Simulation summary

[r2SCAN+rVV10] PhSH adsorbed on amorphous SiO2 with 4.1 Si-CH3 per nm², molecular adsorbate, areal density 0.69 nm⁻² (remark: one small patch, and a learned potential made the glass): net Bader charge on the adsorbate = 0.03 e, vacuum level shift on adsorption = 0.14 eV
[r2SCAN+rVV10] H2O adsorbed on bare tetragonal SrTiO3(001) with SrO termination, molecular adsorbate, areal density 0.83 nm⁻² (remark: the real surface's reconstruction is left out; at best metastable, as a reacted form is lower in r2SCAN+rVV10): net Bader charge on the adsorbate = -0.12 e, vacuum level shift on adsorption = 0.57 eV
[r2SCAN+rVV10] PCl3(ads) on TiN(111) with NH termination, one NH on every next nitrogen lattice site, molecular adsorbate, areal density 1.08 nm⁻² (remark: an idealized termination): net Bader charge on the adsorbate = -0.06 e, work function change on adsorption = 0.07 eV
[r2SCAN+rVV10] hexafluorobutadiene adsorbed on bare rutile SnO2(110), molecular adsorbate, areal density 0.78 nm⁻² (remark: electrons probably enter the slab's conduction band, so it's sensitive to the cell and method; a lower structure may have been missed): net Bader charge on the adsorbate = 1.06 e, vacuum level shift on adsorption = -0.83 eV